Simulation summary

r2SCAN+D3 run on Te41.4As35Se14.6Si9 glass (remark: a learned potential made the glass) finished: theoretical gap without tail states = 1.226 eV
r2SCAN+rVV10 run on C31H18N14Si37 glass (mass density 2.300 g cm⁻³) (remark: a learned potential made the glass) finished: Young's modulus = 170.991 GPa, mean bond length = 1.861 Å, formation energy = -0.153 eV/atom, pressure = -4.921 GPa
r2SCAN+rVV10 run on SiO2-ZnO glass (molar ratio 68:32) (remark: a learned potential made the glass) finished: harmonic heat capacity (500 K) = 0.811 J/(g K), harmonic heat capacity (600 K) = 0.857 J/(g K)
r2SCAN+rVV10 run on In2O3-Ga2O3-SnO2 glass (30.2 mol% In2O3 and 24.8 mol% Ga2O3, balance SnO2) (remark: a learned potential made the glass) finished: density = 6.432 g/cm³, Young's modulus = 123.859 GPa, mean coordination of the cations = 5.522, mean bond length = 2.065 Å, formation energy = -1.847 eV/atom
DFT (r2SCAN) run on Al50N50 glass, electrons trapped by the film itself, averaged over sites (remark: the same calculation in HSE06 failed its lab check in oxides; a learned potential made the glass) finished: transition level above valence band (0/-1) = 2.66 eV, transition level above valence band (-1/-2) = 2.58 eV, transition level above valence band (0/-2) = 2.62 eV
r2SCAN+rVV10 run on H14N40Si46 glass (mass density 2.864 g cm⁻³) (remark: a learned potential made the glass) finished: harmonic heat capacity (500 K) = 1.00 J/(g K), harmonic heat capacity (600 K) = 1.08 J/(g K)
r2SCAN+rVV10 run on Ta2O5-ZrO2 glass (molar ratio 56.2:43.8) (remark: a learned potential made the glass; this method failed its lab check; its conductivities tend to be low) finished: Allen-Feldman thermal conductivity (100 K) = 0.387 W/(m K), Allen-Feldman thermal conductivity (150 K) = 0.526 W/(m K), Allen-Feldman thermal conductivity (200 K) = 0.626 W/(m K), Allen-Feldman thermal conductivity (250 K) = 0.700 W/(m K), Allen-Feldman thermal conductivity (400 K) = 0.825 W/(m K), Allen-Feldman thermal conductivity (500 K) = 0.866 W/(m K)
r2SCAN+rVV10 run on amorphous As48Sb14Se38 (remark: a learned potential made the glass; this method failed its lab check; its conductivities tend to be low) finished: Allen-Feldman thermal conductivity at 300 K = 0.145 W/(m K), thermal diffusivity at 300 K = 0.105 mm²/s
r2SCAN+rVV10 run on amorphous Zn65Ga20Ge15 oxide (remark: a learned potential made the glass; this method failed its lab check; its conductivities tend to be low) finished: Allen-Feldman thermal conductivity (100 K) = 0.465 W/(m K), Allen-Feldman thermal conductivity (150 K) = 0.592 W/(m K), Allen-Feldman thermal conductivity (200 K) = 0.672 W/(m K), Allen-Feldman thermal conductivity (250 K) = 0.725 W/(m K), Allen-Feldman thermal conductivity (400 K) = 0.807 W/(m K), Allen-Feldman thermal conductivity (500 K) = 0.831 W/(m K)
r2SCAN+rVV10 run on amorphous Si56Al36Mg8 oxide (remark: a learned potential made the glass) finished: harmonic heat capacity (500 K) = 0.993 J/(g K), harmonic heat capacity (600 K) = 1.05 J/(g K)
r2SCAN+rVV10 run on Te64Se19Ge17 glass (remark: a learned potential made the glass; this method failed its lab check; its conductivities tend to be low) finished: Allen-Feldman thermal conductivity (600 K) = 0.124 W/(m K)
r2SCAN+rVV10 run on SiO2-B2O3-TiO2 glass (molar ratio 59.2:18.3:22.5) (remark: a learned potential made the glass) finished: mean Born charge (B) = 2.44 e, mean Born charge (O) = -1.74 e, mean Born charge (Si) = 3.43 e, mean Born charge (Ti) = 3.90 e
hybrid DFT (HSE06) run on amorphous Si3N4, interstitial Co, mean over sites (remark: this method missed its lab check in oxides; a learned potential made the glass; only 1 of 6 sites gave a value) finished: vertical level above valence band (charge +3 to +2) = 0.25 eV, vertical level below conduction band (charge +3 to +2) = 4.22 eV, vertical level above valence band (charge +1 to 0) = 2.84 eV, vertical level below conduction band (charge +1 to 0) = 1.35 eV
r2SCAN+rVV10 run on amorphous Ta74Zr21Si5 oxide (remark: a learned potential made the glass) finished: harmonic heat capacity (100 K) = 0.137 J/(g K), harmonic heat capacity (150 K) = 0.202 J/(g K), harmonic heat capacity (200 K) = 0.252 J/(g K), harmonic heat capacity (250 K) = 0.291 J/(g K), harmonic heat capacity (300 K) = 0.320 J/(g K), harmonic heat capacity (400 K) = 0.359 J/(g K)
DFT (r2SCAN) run on non-crystalline Zr77P23 (remark: a learned potential made the glass; not converged) finished: thermopower at 300 K = 1.0 μV/K
r2SCAN+rVV10 run on Se57Sb38S5 glass (remark: a learned potential made the glass) finished: density = 5.15 g/cm³
r2SCAN+rVV10 run on amorphous Si87Zr13 oxide (remark: a learned potential made the glass; the cells have voids) finished: harmonic heat capacity (500 K) = 0.869 J/(g K), harmonic heat capacity (600 K) = 0.924 J/(g K)
r2SCAN+rVV10 run on B57H12N31 glass (mass density 2.640 g cm⁻³) (remark: a learned potential made the glass; this method failed its lab check; its conductivities tend to be low) finished: Allen-Feldman thermal conductivity (100 K) = 0.488 W/(m K), Allen-Feldman thermal conductivity (150 K) = 0.900 W/(m K), Allen-Feldman thermal conductivity (200 K) = 1.30 W/(m K), Allen-Feldman thermal conductivity (250 K) = 1.64 W/(m K), Allen-Feldman thermal conductivity (400 K) = 2.34 W/(m K), Allen-Feldman thermal conductivity (500 K) = 2.60 W/(m K)
r2SCAN with HSE06's shift run on ZnO-Ga2O3 glass (molar ratio 71.8:28.2) (remark: a learned potential made the glass) finished: refractive index at 633 nm = 1.958
r2SCAN+rVV10 run on Hf0.4Si0.34Al0.26O0.75N0.75 glass (remark: a learned potential made the glass) finished: electronic dielectric constant = 4.46, static dielectric constant = 14.9
r2SCAN+rVV10 run on amorphous Sb57Ge13Se30 (remark: a learned potential made the glass; this method failed its lab check; its conductivities tend to be low) finished: Allen-Feldman thermal conductivity at 300 K = 0.163 W/(m K), thermal diffusivity at 300 K = 0.122 mm²/s
r2SCAN with HSE06's shift run on Ta2O5-Y2O3 glass (molar ratio 52:48) (remark: a learned potential made the glass) finished: theoretical Tauc gap = 5.045 eV, refractive index at 633 nm = 2.054
r2SCAN+rVV10 run on (BaO)0.287(Bi2O3)0.279(SiO2)0.433 glass (remark: a learned potential made the glass) finished: Cahill-Pohl minimum thermal conductivity at 300 K = 0.56 W/(m K), Cahill-Pohl minimum thermal conductivity at high temperature = 0.58 W/(m K), longitudinal speed of sound = 3.35 km/s, transverse speed of sound = 1.76 km/s
r2SCAN+rVV10 run on amorphous Hf38Ba37Zr25 oxide (remark: a learned potential made the glass) finished: harmonic heat capacity (500 K) = 0.358 J/(g K), harmonic heat capacity (600 K) = 0.368 J/(g K)
r2SCAN+rVV10 run on amorphous C38H24B20N18 at 3.118 g/cm³ (remark: a learned potential made the glass; the glass is under strong stress; this method failed its lab check; its conductivities tend to be low) finished: Allen-Feldman thermal conductivity at 300 K = 2.00 W/(m K), thermal diffusivity at 300 K = 0.890 mm²/s
r2SCAN+rVV10 run on SiO2-La2O3 glass (molar ratio 90.7:9.3) (remark: a learned potential made the glass; this method failed its lab check; its conductivities tend to be low) finished: Allen-Feldman thermal conductivity at 300 K = 0.759 W/(m K), thermal diffusivity at 300 K = 0.430 mm²/s
DFT (r2SCAN) run on amorphous Fe54Co34Ta12 (remark: a learned potential made the glass) finished: harmonic heat capacity (100 K) = 0.197 J/(g K), harmonic heat capacity (150 K) = 0.261 J/(g K), harmonic heat capacity (200 K) = 0.293 J/(g K), harmonic heat capacity (250 K) = 0.311 J/(g K), harmonic heat capacity (300 K) = 0.321 J/(g K), harmonic heat capacity (400 K) = 0.332 J/(g K)
hybrid DFT (HSE06) run on Ga40O60 glass, Sn-on-Ga substitution (Sn_Ga), averaged over sites (remark: this method missed its lab check; a learned potential made the glass) finished: vertical level above valence band (charge 0 to +1) = 1.79 eV, vertical level below conduction band (charge 0 to +1) = 1.94 eV, vertical level above valence band (charge -1 to 0) = 1.63 eV, vertical level below conduction band (charge -1 to 0) = 2.12 eV
r2SCAN+rVV10 run on B78H9Si13 glass (mass density 1.985 g cm⁻³) (remark: a learned potential made the glass; this method failed its lab check; its conductivities tend to be low) finished: Allen-Feldman thermal conductivity (100 K) = 0.340 W/(m K), Allen-Feldman thermal conductivity (150 K) = 0.524 W/(m K), Allen-Feldman thermal conductivity (200 K) = 0.662 W/(m K), Allen-Feldman thermal conductivity (250 K) = 0.764 W/(m K), Allen-Feldman thermal conductivity (400 K) = 0.934 W/(m K), Allen-Feldman thermal conductivity (500 K) = 0.989 W/(m K)
r2SCAN+rVV10 run on amorphous Ta67Ge24Ba9 oxide (remark: a learned potential made the glass; this method failed its lab check; its conductivities tend to be low) finished: Allen-Feldman thermal conductivity (600 K) = 0.719 W/(m K)
DFT (r2SCAN) run on O60Sc40 glass, Br-on-O substitution (Br_O), site-averaged, EF at the VBM, chemical potentials from solid Br2 and O2 molecules (remark: the same calculation in HSE06 failed its lab check; a learned potential made the glass) finished: formation energy (charge +1) = 1.29 eV, formation energy (charge 0) = 5.10 eV, formation energy (charge -1) = 9.26 eV
r2SCAN+rVV10 run on amorphous Al39Si31Hf21Zr9 oxide (remark: a learned potential made the glass; this method failed its lab check; its conductivities tend to be low) finished: Allen-Feldman thermal conductivity (600 K) = 1.06 W/(m K)